First-principles data

RPBE on rescaled r2SCAN geometries gives a free-standing 0.71 nm thick (0001) film of hexagonal tungsten carbide (space group P-6m2) (5 atomic layers thick, W-terminated top and bottom, top side covered with 6.8 ordered F adatoms per nm², current in the [1-100] direction at 300 K) (remark: not checked against measurements) a ballistic conductance per width of 5.63 G₀/nm, a ballistic conductance per cross-sectional area of 0.610 ×10¹⁵ S/m², a ratio to the bulk's ballistic conductance per area of 2.22, a ratio to the bulk's conductivity (at the same constant relaxation time) of 1.53 and a ratio to the clean film's ballistic conductance (along the same crystal direction) of 1.09.
ωB97M-V/SMD//B3LYP-D4 predicts that the second transition state in the aqueous cleavage of the Si-O bond of Si(OSiH3)3-OH (a cluster model of SiO2) by HO2⁻ (keeping its O-O bond) (3 further explicit waters, etchant at 1 mol/L, associative path; at this point: H transfer) has a Si-O Wiberg bond order (bond to the leaving group) of 0.39, an intrinsic atomic orbital charge on the central Si of 1.85 e and an intrinsic atomic orbital charge on the leaving O of -0.75 e.